α-cristobalite SiO2(101) with 4.9 single silanols per nm², band of the wag of CH2 bonded to two C (mixed with the twist of CH2 bonded to two C; 4 modes per cell) at the reacting site after the step O-H* + Ir(EtCp)(cod) → O-Ir(cod)* + EtCpH (cod = 1,5-cyclooctadiene), 1.6 nm² cell / PBEsol (remark: not checked against measurements; another conformer than in r2SCAN+rVV10; the product may have lower forms; rough, from few k-points) / integrated IR absorption intensity per cell, summed over both in-plane polarisations 11 km/mol
otherwise H-passivated (110) surface of Si, band of the Si-H stretch of SiH bonded to three Si (4 modes per cell) beside the reacting site before the step SnCl4(g) → SnCl3* + Cl* (at two bonded surface atoms (bare Si and bare Si)), cell area 1.3 nm² / PBEsol (remark: not checked against measurements) / IR intensity per cell from the dynamic dipole normal to the surface 31 km/mol
β-Si3N4(0001) with 6.0 NH2/nm² and 6.0 NH/nm², band of the antisymmetric C-H stretch of CH3 bonded to N (the lower in wavenumber of 2 such; 4 modes per cell) at the reacting site before the step N-Hf(NH2)(NMe2)2* + NH3 → N-Hf(NH2)2(NMe2)* + HNMe2 (earlier: Hf(NMe2)4 binds at N-H and loses NMe2 as HNMe2, then NH3 replaces the grafted group's NMe2 with NH2, releasing HNMe2), cell area 1.5 nm² / PBEsol (remark: not checked against measurements; rough, from few k-points) / integrated IR absorption intensity per cell, summed over both in-plane polarisations 270 km/mol